| compound | symmetry | method | result |
|---|---|---|---|
| BaCa7Mn15BeP16 | P3m1 | hybrid DFT (HSE06) | calculated VBM–CBM gap 1.1 eV |
| Ca2Zr3Ge4 | P4_12_12 | DFT (r2SCAN) | compression modulus 90 GPa |